Compound, Symmetry, Case, Functional, Remark, Result, expt.
MnBr2 (manganese(II) bromide), -, two-dimensional crystal, r2SCAN meta-GGA, -, electron affinity χ 3.87 eV, -
trigonal Zn8S5Se3, P3m1, -, vdW-DF-cx, doubtful: it includes the strain energy of another functional's geometry, ΔH_f -0.78 eV/atom, -
orthorhombic Mn2Fe2PtNi3, Amm2, under uniaxial strain of +0.5% in the [100] direction, PET-OMat-S (machine-learned potential), -, V/N 12.5 A^3/atom, -
orthorhombic MgCdF4, Cmmm, (010)-plane biaxial strain: -3%, PET-OMAD-S (machine-learned potential), -, V/N 12.5 A^3/atom, -
orthorhombic NbW, Cmmm, 3 GPa, DFT (PBE), -, lattice parameter along the a axis 3.216 Å; lattice parameter b 4.536 Å; unit cell dimension c 4.585 Å; calculated density 13.74 g/cm3; average nearest-neighbor distance ⟨d_NN⟩ 2.780 Å; shortest Nb–neighbor distance in the first coordination shell 2.780 Å, -
tetragonal GaSc2InN4, I4/mmm, -, MACE-MPA-0 (machine-learned potential), without LO-TO splitting, highest Γ-point phonon frequency 486 1/cm, -
monoclinic Mg2Zn3O5, Cm, (001)-plane biaxial strain: +2.4%, r2SCAN meta-GGA, -, theoretical band gap 2.07 eV, "Zn0.6Mg0.4O (alloy, wurtzite, P63mc): optical gap 4.35 eV (film, 298 K, direct-gap plot, excitonic edge, barrier layer, optical transmittance)"
Sr3TiRu2O9, Cmmm, "+2.25% uniaxial strain along [100], other dimensions held", DFT (PBE), -, electronic density of states near the Fermi level (within about 0.4 eV) 0.354 states/eV per atom; spin polarization P close to the Fermi level -21.46 %; largest local magnetic moment (spin contribution) 1.235 μB; strain energy 5.222 meV/atom; longitudinal stress in uniaxial tension (+) or compression (−) 6.121 GPa, -
tetragonal InGa3Al2N6, P-4m2, "(110) biaxial strain, ε_∥ = -2.25%, ε_⊥ = 0", DFT (PBE), -, strain energy 15.00 meV/atom; average of the two in-plane principal stresses (tension taken as positive) -9.317 GPa, -
orthorhombic Ba4CaZr5O15, Cmmm, -, DFT-LDA, doubtful: it includes the strain energy of another functional's geometry, ΔH_f -3.64 eV/atom, -
orthorhombic Pb2Zr2N3I3, Pmm2, -, r2SCAN meta-GGA, doubtful: it includes the strain energy of another functional's geometry, ΔH_f -0.47 eV/atom, -
tetragonal Mn6ZnSnC2, P4/mmm, "+3.6% [100] uniaxial strain, lateral dimensions fixed", DFT (PBEsol), -, theoretical band gap 0.00 eV, -